Simulation summary

NaSr₃MoO₆ [C2/c]
functional: HSE06
calculated energy band gap: 1.59 eV

K₂Ir(IO₃)₆ [R-3]
functional: r2SCAN
size of the spin moment per iridium atom with spin-orbit interaction included: 0.18 Bohr magnetons

CsV₂Cl₈ [C2/m]
functional: HSE06
size of the largest magnetic moment inside any vanadium atomic sphere: 1.69 Bohr magnetons

beryllium sulphide [P6₃mc], electrons
functional: HSE06 with spin–orbit coupling
S (600 K, doping 1e+18 cm⁻³): -564 uV/K
S (600 K, doping 1e+19 cm⁻³): -367 uV/K
S (600 K, doping 1e+20 cm⁻³): -174 uV/K
S (600 K, doping 1e+21 cm⁻³): -51 uV/K

TaN(10-10) [P-62m]/SnSe₂(0001) [P-3m1] interface
functional: r2SCAN+rVV10
d_min (film–substrate): 2.43 angstrom
interface dipole Δ: -0.84 eV

CaMg₂N₂(0001) [P-3m1]/SnS(100) [Pnma]
functional: r2SCAN+rVV10 with HSE06 band edges
remark: this method missed its lab check
valence band offset (CaMg₂N₂ relative to SnS): -0.23 eV

FeCo5 [P-3m1]
functional: r2SCAN with spin–orbit coupling
MAE density: -0.0076 MJ/m³
MAE: -0.0005 meV per magnetic atom

Ir2GaAl [P4/mmm], 193Ir Mössbauer spectrum
functional: r2SCAN
quadrupole splitting (QS) at the Ir site: -0.07 mm/s
principal EFG component Vzz at the Ir site: -0.48 ×10²¹ V/m²
iridium electric field gradient (EFG) asymmetry parameter: 0.00

Ba₂BiF₈ [Imm2]
functional: r2SCAN
Bi–F nearest-neighbor distance: 2.13 angstrom
Ba–F nearest-neighbor distance: 2.66 angstrom

RbCdInBi₂ [I-4m2]
functional: r2SCAN+rVV10
N(EF) with SOC: 0.15 per eV per atom

calcium metagermanate wollastonite, La substitutional on Ca (LaCa), site 2i at 0.26 0.43 0.71
functional: r2SCAN with HSE06 band edges
trap depth Ec − Et (0/+): 0.88 eV

Ti3Au2Al3 [Pmmm], 197Au Mössbauer spectrum
functional: r2SCAN
quadrupole splitting (QS) at the Au site: 2.04 mm/s
principal EFG component Vzz at the Au site: 18.6 ×10²¹ V/m²
gold electric field gradient (EFG) asymmetry parameter: 0.43